Calculated properties

1. Mg2MnIr5B2 (P4/mbm): r²SCAN (remark: not the ground state) density of states within about 0.4 eV of the Fermi level 0.349 states/eV per atom, spin polarisation near the Fermi level 26.70 %, largest spin moment on one atom 3.333 μB
2. D022 TaPd3: SCAN+rVV10 density of states within about 0.4 eV of the Fermi level 0.357 states/eV per atom
3. InAl3BAs5 (R3m): PBEsol formation energy -0.14 eV/atom
4. YBiO4 (P2/c), (001) surface, t_film = 8.2 Å: mTASK ionization energy 7.39 eV
5. ScPd5Ag2, thin (100)-oriented layer, thickness ≈ 8 Å, indexed as {110} in the underlying tetragonal cell, Cu substituted for the outermost Ag: HSE06 calculated band gap 0.00 eV
6. La3SnO2 (I4/mmm), neutral interstitial La, supercell size: 30 atoms, reference: pure elements: r²SCAN+SOC (remark: doubtful: it includes the strain energy of another functional's geometry) formation energy 3.41 eV
7. Ga3Al2AsNP3 (C2221): MS-B86bl calculated band gap 1.38 eV
8. Ba6Mg5Ag (Cmmm), (010) surface, 9.0 Å film: HSE06 work function 2.62 eV
9. TiIrP (P31m), Te substitutional on P (9-fold site), substituted fraction x = 1/9: r²SCAN lattice constant a 6.282 Å, lattice constant c 3.814 Å, mean distance from the doped site to its 9 nearest neighbours 2.662 Å, change in volume per atom 3.565 %
10. Mn3SnC (Cmcm): HSE06 (remark: doubtful: it relaxed to a cell whose proportions differ from the given one's by over 8%) formation energy 0.13 eV/atom
11. Al2BP2As (I-4m2), (100) surface, t_film = 7.3 Å: HSEsol (remark: doubtful: it includes the strain energy of another functional's geometry) surface energy 0.91 J/m2
12. CoNi2Te2 (Ibam), (110) surface, t_film = 10.3 Å: PBEsol work function 4.42 eV
13. Hf2Ti3VN6 (Pm), O substitutional on N (next to 2 Hf, 2 Ti and 2 V), substituted fraction x = 1/12: PBEsol+DMFT largest lasting moment of a d shell in the paramagnet 2.173 μB, largest instantaneous moment of a d shell 2.547 μB
14. Sn2GeSi9 (Pmm2), P substituting for Si (site 4 of 9), 1 in 36: SG4 (remark: doubtful) substitution energy 0.03 eV
15. Sc5CoAg4 (P4/mmm): BEEF-vdW (remark: doubtful: it includes the strain energy of another functional's geometry) formation energy -0.25 eV/atom
16. HfSn2S2Se4 (C2/m): rev-vdW-DF2 (remark: doubtful: it includes the strain energy of another functional's geometry) formation energy -0.68 eV/atom